Calculated properties

crystal & symmetry & functional & result \\
\hline
orthorhombic ordered Fe2Ga0.75Al0.25 & Immm & r2SCAN & average volume per atom 12.4 A^3/atom \\
K2HfI6 & I4/m & r2SCAN & electronic part of the relative permittivity at the r²SCAN level 4.09 \\
CaBe(OH)4 & Fdd2 & r2SCAN+rVV10 & average volume per atom 8.2 A^3/atom \\
tetragonal Mn3Co5Te8 & P-4m2 & r2SCAN & net spin moment 0.00 μB per atom \\